Ti on Hf's site near the interface of amorphous HfO2 on amorphous SiO2, 0.4 Å into the amorphous HfO2 from interface 2, at a site bonded to 7 O; HSE06 (remark: one site in one model; this method missed its lab check); isotropic Ti-47 hyperfine coupling constant of the atom with the largest spin density, charge state -2 23.4 MHz